Calculated properties

crystal & symmetry & case & theory & remark & result \\
\hline
Au2InSn & I-4m2 & - & PBEsol & without LO-TO splitting & maximum zone-center phonon frequency (no LO-TO splitting) 142 1/cm \\
Mg3ZnO4 & Pmm2 & at 4 GPa & PBEsol & - & theoretical band-gap energy 1.85 eV \\
Cd2HfO4 & C2/m & +2.25% biaxial strain in the (001) plane & optB88-vdW & - & lowest optical phonon frequency at Γ (imaginary shown as negative) 33.46 1/cm \\
Be2PAt & I-42d & - & PBEsol & - & elastic modulus C$_{13}$ 42.21 GPa; elastic modulus C$_{33}$ 98.76 GPa; elastic modulus C$_{44}$ 46.35 GPa; isotropic Poisson ratio (VRH) 0.240; polycrystalline P-wave velocity 4.407 km/s; shear sound speed (polycrystalline) 2.576 km/s \\